Computed values

Cu1 Rb2 S4 V1 (Fddd) by r2SCAN => bulk elastic modulus 22 GPa
minyulite (KAl₂(PO₄)₂F·4H₂O) by r²SCAN+rVV10 => formation energy from the elements -2.11 eV/atom